Computed values

Compound, Symmetry, Case, Theory, Result
Ga5N4Sb, R3m, +0.5% biaxial strain in the (0001) plane, r²SCAN+rVV10, calculated electronic band gap 0.0 eV
In2Al2B3N7, Imm2, -, DFT-PBEsol, electron effective mass m* 0.31 m₀